DFT results

Task: estimate the DFT-PBEsol result for Sr6As3ICl2 in C2/m, #12.
Answer: static dielectric constant 16

Q: What does DFT-PBEsol give for Ga3Al2P2Sb3 in R3m?
A: The elastic Debye temperature is 310.1 K.

Task: estimate the hybrid DFT (HSE06) result for ScTiCo4 in F-43m.
Answer: density of states within about 0.2 eV of the Fermi level 0.706 states/eV per atom

Q: What does DFT (LDA) give for Mn3MgSeTe3 in C2, #5?
A: The formation energy is 0.0 eV per atom.

Task: estimate the CHGNet 0.3.0 (machine-learned potential) result for hexagonal close-packed Ni (+4.5% shear strain between [1-100] and [11-20]).
Answer: energy relative to the unstrained cell 5.085 meV/atom and shear stress 3.156 GPa

Task: estimate the DFT (r2SCAN) result for SnPd5 in R32, #155.
Answer: lowest optical phonon at the zone centre (negative if imaginary) 68.74 cm⁻¹

Q: What does DFT (r2SCAN) give for Ca2S5O in C2, #5?
A: The mean distance from O to its nearest neighbour is 1.733 Å and the mean distance from S to its nearest neighbour is 1.934 Å.

Task: estimate the vdW-DF-cx result for Bi2SnGa4Se in I-42m, #121.
Answer: volume 29 Å³ per atom